Simulation summary

compound; case; functional; shortest bond from adsorbate Rh to surface Rh [Å]; shortest bond from adsorbate O to surface Rh [Å]; shortest bond from adsorbate C to surface Rh [Å]; longest Rh-O bond length within the adsorbate [Å]; longest O-C bond length within the adsorbate [Å]; longest C-C bond length within the adsorbate [Å]
RhO(hfac) adsorbed on the Rh(211) surface; hfac: hexafluoroacetylacetonate; rev-vdW-DF2; 2.60; 1.98; 2.12; 2.02; 1.38; 1.54